Calculated properties

Q: What does HISS give for the Zn₆S₅Te (100) surface [C2] (17.4-Å-thick slab)?
A: The calculated smallest direct gap is 3.301 eV.

Task: estimate the HSE06 result for the (100) surface of CsAlH2 [Cmcm] (8.9 Å film).
Answer: calculated smallest direct gap 0.349 eV

Q: What does HSE06+D3(BJ) give for a sheet of ScOBr [Pmmn] (3 layers)?
A: The calculated smallest direct gap is 4.915 eV and the hole mass (harmonic mean over directions) is 1.050 m_e.

Task: estimate the HSE06 result for the (100) surface of Mg2CdZn2Te5 [I-4m2] (6.7 Å film).
Answer: calculated smallest direct gap 2.521 eV

Task: estimate the r2SCAN result for the BaZnTiSe₄ (100) surface [P4/nbm] (4.1-Å-thick slab).
Answer: calculated smallest direct gap 2.361 eV

Task: estimate the HISS result for the MgCu₂GeSe₄ (100) surface [I-42m] (5.7-Å-thick slab).
Answer: calculated smallest direct gap 3.358 eV

Q: What does r2SCAN give for the ScIn₃S₆ (010) surface [P2₁/m] (3.8-Å-thick slab)?
A: The calculated smallest direct gap is 2.029 eV.

Q: What does HSE06 give for the (11-20) surface of InGaAlAs3 [P3m1] (8.2 Å film)?
A: The calculated smallest direct gap is 1.966 eV.